Computed values

Formula & Space group & System & Theory & Remark & Result \\
\hline
WNiN$_{2}$ & P6$_{3}$/mmc & (0001) surface & r²SCAN & - & electron work function 4.81 eV \\
WInTlO$_{6}$ & P321 & - & HSE06 & - & ΔH$_{f}$ -1.52 eV atom⁻¹ \\
Ga$_{7}$Se$_{10}$ & C2 & - & r2SCAN+rVV10 & - & theoretical E$_{g}$ 1.33 eV \\
BaCaFe$_2$O$_5$ & P4/mmm & - & r2SCAN+U & - & theoretical smallest direct band-gap energy E$_{g}$,dir 1.98 eV \\
CaCu2O2 & I41/amd & - & r²SCAN & - & ΔH$_{f}$ -1.54 eV atom⁻¹ \\
AlBiSr$_{2}$O$_{6}$ & Fm$\bar{3}$m & neutral O vacancy, under oxygen-rich conditions & r²SCAN & - & energy of formation 1.81 eV \\
Hf2Ta4Rh5Ir2Sb7 & C2 & (11-2) surface & r²SCAN & may be polar & surface energy σ 1.78 J m⁻² \\
Cu$_{3}$PbO$_{4}$ & Pm$\bar{3}$n & - & r2SCAN+U & - & volume 11.6 Å³/atom \\
CuMg(OH)$_3$(100) surface & P2$_1$2$_1$2$_1$ & - & r2SCAN+U+rVV10 & - & ionization potential 5.02 eV \\
Sr$_{2}$PtO$_{2}$H$_{2}$S$_{2}$ & C2/m & - & HSE06 & - & theoretical smallest direct band-gap energy E$_{g}$,dir 2.67 eV; density 4.78 g cm⁻³; ΔE vs. competing phases 64 meV per atom \\
Cu$_{5}$RhCa$_{6}$As$_{6}$ & P$\bar{6}$2m & (11$\bar{2}$2) surface & RPBE & - & RPBE adsorption energy of C 2.78 eV \\
WCu$_{2}$O$_{4}$ & P2/c & - & r²SCAN & - & ΔH$_{f}$ -1.51 eV atom⁻¹ \\